DFT results

At the DFT (PBEsol) level, RbIrTe2 (space group P63/mmc) (remark: doubtful) shows a one-third of the trace of the high-frequency dielectric tensor of 12.97 and an orientationally averaged refractive index in the long-wavelength limit of 3.602.

At the r2SCAN+D3(BJ) level, KRbPdO2 (space group C2/m) shows a one-third of the trace of the high-frequency dielectric tensor of 4.133 and an orientationally averaged refractive index in the long-wavelength limit of 2.033.

At the DFT (r2SCAN) level, LiLuS2 (space group R-3m) shows a one-third of the trace of the high-frequency dielectric tensor of 5.407, an orientationally averaged refractive index in the long-wavelength limit of 2.325 and a birefringence (n_e − n_o) of -0.222.

At the DFT (PBEsol) level, In2PbI5Cl (space group P1) (remark: doubtful) shows a one-third of the trace of the high-frequency dielectric tensor of 6.084 and an orientationally averaged refractive index in the long-wavelength limit of 2.466.

According to DFT (PBEsol), Fr2CuAgSO3 (space group Cm) (remark: doubtful) has a one-third of the trace of the high-frequency dielectric tensor of 4.557 and an orientationally averaged refractive index in the long-wavelength limit of 2.135.

According to r2SCAN+D3(BJ), Ag6As2O6SeS (space group R3) (remark: doubtful) has a one-third of the trace of the high-frequency dielectric tensor of 6.588 and an orientationally averaged refractive index in the long-wavelength limit of 2.567.

At the SOGGA level, AlSiP (space group Cm) (remark: doubtful) shows a one-third of the trace of the high-frequency dielectric tensor of 10.44 and an orientationally averaged refractive index in the long-wavelength limit of 3.230.

At the DFT-LDA level, SrCa2MgO4 (space group Cmmm) shows a one-third of the trace of the high-frequency dielectric tensor of 3.843 and an orientationally averaged refractive index in the long-wavelength limit of 1.960.